Relaxed structures from a DFT study of the reaction SiH(CH3)3* → SiH(CH3)2* + CH3* on Mo(110) precovered with 5.3 Br per nm²

They can include metastable forms and reference structures, such as a clean host or a free molecule. Learned potentials proposed many of the starting structures, and made any amorphous part.

A slab (Br6Mo64), relaxed in rev-vdW-DF2 with the first 32 atoms held:
70
Lattice="10.9074 0 0 -3.6358 10.2836 0 0 0 25" pbc="T T F"
Mo 0 0 6
Mo 2.727 0 6
Mo 5.454 0 6
Mo 8.181 0 6
Mo -0.909 2.571 6
Mo 1.818 2.571 6
Mo 4.545 2.571 6
Mo 7.272 2.571 6
Mo -1.818 5.142 6
Mo 0.909 5.142 6
Mo 3.636 5.142 6
Mo 6.363 5.142 6
Mo -2.727 7.713 6
Mo 0 7.713 6
Mo 2.727 7.713 6
Mo 5.454 7.713 6
Mo 0.909 1.285 8.226
Mo 3.636 1.285 8.226
Mo 6.363 1.285 8.226
Mo 9.089 1.285 8.226
Mo 0 3.856 8.226
Mo 2.727 3.856 8.226
Mo 5.454 3.856 8.226
Mo 8.181 3.856 8.226
Mo -0.909 6.427 8.226
Mo 1.818 6.427 8.226
Mo 4.545 6.427 8.226
Mo 7.272 6.427 8.226
Mo -1.818 8.998 8.226
Mo 0.909 8.998 8.226
Mo 3.636 8.998 8.226
Mo 6.363 8.998 8.226
Mo 2.714 0.011 10.415
Mo 4.559 10.272 10.415
Mo 0 0 10.465
Mo 5.454 0 10.485
Mo 1.804 2.57 10.47
Mo 4.545 2.562 10.453
Mo 7.265 2.575 10.486
Mo 9.987 2.573 10.465
Mo -1.818 5.142 10.485
Mo 0.924 5.134 10.453
Mo 3.636 5.142 10.478
Mo 6.348 5.15 10.454
Mo -2.714 7.711 10.465
Mo 0.007 7.708 10.485
Mo 2.727 7.722 10.453
Mo 5.468 7.714 10.469
Mo 0.979 1.215 12.577
Mo 6.456 1.236 12.562
Mo 2.749 3.821 12.565
Mo 8.135 3.906 12.592
Mo -0.862 6.376 12.593
Mo 4.524 6.463 12.565
Mo 0.817 9.047 12.561
Mo 6.294 9.068 12.575
Mo 3.613 1.319 12.662
Mo 9.126 1.287 12.661
Mo 5.453 3.848 12.732
Mo -0.017 3.854 12.731
Mo 1.818 6.435 12.732
Mo 7.289 6.433 12.73
Mo -1.853 8.996 12.66
Mo 3.661 8.966 12.661
Br 5.163 1.96 14.747
Br 2.11 8.322 14.745
Br 9.244 2.927 14.771
Br 1.641 4.631 14.778
Br 5.63 5.652 14.778
Br -1.968 7.353 14.771
